First-principles data

## rhombohedral Fe2 O8 Sr3 (space group No. 166)
r²SCAN results
mass density: 4.73 g/cc
formation energy ΔEcp relative to the most competing phases: 67 meV atom⁻¹
atomisation energy per atom: 5.06 eV per atom

## orthorhombic O4 Pt1 Th1 (space group No. 18)
r2SCAN+rVV10 results
mass density: 10.03 g/cc
atomisation energy per atom: 6.15 eV per atom